DFT results

gallium sulfide GaS (R-3m), freestanding sheet, 2-layer | HSE06@PBE | electron affinity 3.41 eV
niobium vanadium carbide NbVC (P3m1), (11-20) surface plane, 7.5 Å thick film | r²SCAN | surface energy σ 3.22 J/m2
strontium calcium silicide SrCaSi (Pnma), (001) surface plane, 18.0 Å thick film | PBEsol | calculated band gap 0.31 eV
CdTeMoO6 (P-421m), freestanding sheet, 1-layer | HSE06@PBE | calculated lowest direct bandgap 4.873 eV; vs experiment: bulk CdTeMoO6 (tetragonal, P-421m): band gap = 3.59 eV
zinc-blende CdS (F-43m), (110) surface, 14.5 Å film | Stillinger-Weber (force field) | surface energy σ 0.92 J/m2
cesium tungsten chloride Cs2WCl6, (110)-oriented film, ca. 7 Å thick | PBEsol | work function Φ 4.19 eV
KFe2As2 (I4/mmm), (101) surface, 3.6 Å film | revPBE | work function Φ 4.18 eV
K2PtC2, (11-20) film, about 10 Å thick (on the ordered crystal's own axes), with Na for the outermost K | PBEsol | electron affinity 3.00 eV
LiSbTe2 (R-3m), neutral Li-on-Sb antisite, -1% biaxial strain in the (0001) plane of the ordered structure, 28-atom supercell, referenced to the pure elements | PBE | defect formation enthalpy ΔHf -0.75 eV
(001)-oriented monoclinic HfO2 surface (P21/c), 10.3 Å thick film | HSE06@PBE | electron affinity 2.76 eV; vs experiment: HfO2 (phase not stated): electron affinity = 2.7 eV
TeSe5 (C2) | PET-OMat-S+D3(BJ) (machine-learned potential) | bulk elastic modulus 28 GPa
ferroelectric LiTaO3, W-for-Ta substitution, substitution level 1/8 | PBE | lattice parameter along the a axis 5.195 Å | cell length c 13.89 Å | mean dopant-site bond length (CN = 6) 1.964 Å | relative change in volume per atom -0.187 %